{"compound": "CaCd2Se4Zn", "space_group": "R3m", "method": "DFT-PBEsol", "remark": "without LO-TO splitting", "highest phonon wavenumber at q = 0 (without LO–TO splitting) [cm⁻¹]": 253}
{"compound": "magnesium gallate", "space_group": "R3m", "method": "hybrid DFT (HSE06)", "theoretical band gap [eV]": 4.37}
{"compound": "iron metagermanate", "space_group": "Pmma", "method": "rVV10", "K0 [GPa]": 71, "experiment": "FeGeO3 (phase not stated): bulk modulus 90 GPa"}
{"compound": "CaGeTe2", "space_group": "P1", "method": "DFT-PBEsol", "remark": "doubtful", "static k value": 35.0}